HSE06-D3(BJ)//r2SCAN+rVV10 with a ωB97M-V cluster correction gives the etch step (*Ge)2(*GeBr)GeBr + HCl(g) → (*Ge)2GeBrCl + *GeHBr (HCl breaking the Ge-Ge dimer bond) on Ge(100)-(2×1), with one Br on each dimer atom (1.28 nm² cell) (remark: not checked against measurements) an adsorption energy before reaction (negative if bound) of -0.17 eV and a reaction energy (from the separated reactants to the product) of 0.46 eV.